Computed values

The B-H pair (B_Ga–Hᵢ) in cubic AsGa (energetically preferred configuration in each charge state) was studied in HSE06, where its formation energy relative to the unstrained crystal at -1.5% hydrostatic volume strain, defect charge 0 equals -49 meV, its formation energy relative to the unstrained crystal at +1.5% hydrostatic volume strain, defect charge 0 equals 45 meV, its change in defect formation energy at -2% biaxial strain in the (001) plane, most favorable orientation, charge state 0 equals -86 meV, its change in defect formation energy at +2% biaxial strain in the (001) plane, most favorable orientation, charge state 0 equals 60 meV, its E_form(ε = -1%) − E_form(ε = 0), uniaxial σ ∥ [110], q = 0, lowest-energy orientation equals -59 meV and its E_form(ε = +1%) − E_form(ε = 0), uniaxial σ ∥ [110], q = 0, lowest-energy orientation equals -25 meV.
A Sr atom occupying a Hf lattice site (Sr_Hf) in ferroelectric orthorhombic HfO₂ (energetically preferred configuration in each charge state) was studied in HSE06 (remark: not checked against measurements), where its formation energy relative to the unstrained crystal at -1.5% hydrostatic volume strain, defect charge 0 equals 308 meV, its formation energy relative to the unstrained crystal at +1.5% hydrostatic volume strain, defect charge 0 equals -305 meV, its ΔE_form (-2% biaxial strain, (001) plane, q = 0) equals 399 meV, its ΔE_form (+2% biaxial strain, (001) plane, q = 0) equals -393 meV, its formation energy relative to the unstrained crystal at -1% strain under [100] uniaxial stress, defect charge 0 equals 80 meV and its formation energy relative to the unstrained crystal at +1% strain under [100] uniaxial stress, defect charge 0 equals -79 meV.